- ZnInGaTeS3 (space group P1): MACE-MPA-0 (machine-learned potential) volume 26.0 Å^3/atom